DFT results

DFT-HSE06 run on rhombohedral Zn₅Hg₂S₅Se₂ [R3m, no. 160], +0.8% biaxial strain in the (0001) plane finished: lattice constant a = 4.015 Å, cell parameter along the c axis = 68.39 Å, density ρ = 5.458 g cm⁻³, average nearest-neighbor distance ⟨d_NN⟩ = 2.397 Å, min. S–1NN distance = 2.339 Å, maximum distance from S to its first-shell neighbors = 2.541 Å
DFT-r2SCAN run on ordered BiOCl₀.₅Br₀.₅, two-dimensional crystal finished: lattice constant a = 3.892 Å, average nearest-neighbor distance ⟨d_NN⟩ = 2.591 Å, thickness between the outermost atoms = 5.518 Å, min. Bi–1NN distance = 2.320 Å, maximum distance from Bi to its first-shell neighbors = 2.320 Å
DFT-PBEsol run on trigonal Zn₄CdMgO₆ [P3, no. 143] finished: lattice constant a = 5.724 Å, cell parameter along the c axis = 5.284 Å, density ρ = 5.475 g cm⁻³, average nearest-neighbor distance ⟨d_NN⟩ = 1.983 Å
DFT-r2SCAN run on tetragonal NiHf₄P [P4/mcc, no. 124] finished: lattice constant a = 6.372 Å, cell parameter along the c axis = 5.260 Å, density ρ = 12.50 g cm⁻³, average nearest-neighbor distance ⟨d_NN⟩ = 2.684 Å
DFT-PBEsol run on MnFe4Pt3 [Pm] finished: lattice constant a = 2.653 Å, lattice parameter b = 8.472 Å, cell parameter along the c axis = 4.492 Å, density ρ = 14.20 g cm⁻³, average nearest-neighbor distance ⟨d_NN⟩ = 2.504 Å, cell angle beta (conventional cell) = 90.19 degrees
r2SCAN+D3(BJ) run on monoclinic WNbS₂Se₂ [Pm, no. 6], +1.6% biaxial strain in the (001) plane finished: lattice constant a = 5.825 Å, lattice parameter b = 3.359 Å, cell parameter along the c axis = 12.57 Å, density ρ = 6.737 g cm⁻³, average nearest-neighbor distance ⟨d_NN⟩ = 2.484 Å, min. S–1NN distance = 2.432 Å
DFT-r2SCAN run on Ni2SnSb [P-6m2], +1.5% biaxial strain in the (11-20) plane finished: lattice constant a = 3.966 Å, cell parameter along the c axis = 5.142 Å, density ρ = 8.615 g cm⁻³, average nearest-neighbor distance ⟨d_NN⟩ = 2.573 Å, min. Sb–1NN distance = 2.599 Å, maximum distance from Sb to its first-shell neighbors = 2.612 Å
DFT-HSE06 run on monoclinic HgAg₂GeSSe₃ [Cm, no. 8] finished: lattice constant a = 8.206 Å, lattice parameter b = 8.308 Å, cell parameter along the c axis = 7.296 Å, density ρ = 6.091 g cm⁻³, average nearest-neighbor distance ⟨d_NN⟩ = 2.416 Å, cell angle beta (conventional cell) = 123.8 degrees